First-principles data

We ran HSE (25% exact exchange in Si, 33% in Ge) defect energies in mass action on SiGe alloy (Ge content: 5%, B concentration: 10^20.35/cm³, growth: 900 °C in 10^−1 bar hydrogen, post-growth anneal: 300 °C) (remark: an upper limit) and found that its log10 of the number of compensating elementary charges per cm³ is 12.

We ran r2SCAN+rVV10 on F6InY [Pmn2_1] and found that its formation energy from the elements is -3.69 eV/atom.

When CaMo2P2 [I4/mmm] is calculated with DFT-PBE, the mass per unit volume is 5.56 g/cm3, the cohesive energy per atom is 4.90 eV/atom and the DOS at EF is 0.79 per eV per atom.

We ran DFT-r2SCAN on Au [Im-3m] (treated as non-magnetic) and found that its mass per unit volume is 18.55 g/cm3, its cohesive energy per atom is 3.37 eV/atom and its DOS at EF is 0.268 per eV per atom. As measured, Au (Fm-3m) has a cohesive energy of 3.82 eV per atom (heat of atomization). As measured, Au (native gold, Fm-3m) has a density of 19.3 g/cm³.

We ran DFT-r2SCAN on Si: silicon with 3 As added and 4 Si removed, in charge state +1, structure d410b8 and found that its E − E_initial is -0.94 eV.

When B-doped diamond (C) grown at 1600 °C with a dopant concentration of 10^20.27 cm⁻³ is calculated with VASP (PBEsol with hybrid band edges), the log₁₀ of the free-hole density nh in cm⁻³ is 18.83, the log10 of the number of compensating elementary charges per cm³ is 12.23, the log₁₀ of the solute saturation concentration in cm⁻³ is 19.58 and the μ − μ_sat is 0.476 eV.

We ran DFT-r2SCAN on B12Mg2Nb3Y2 [R-3m] and found that its volume is 10.7 Å³/atom.

When IZr [R-3m] is calculated with optB86b-vdW, the volume is 28.9 Å³/atom.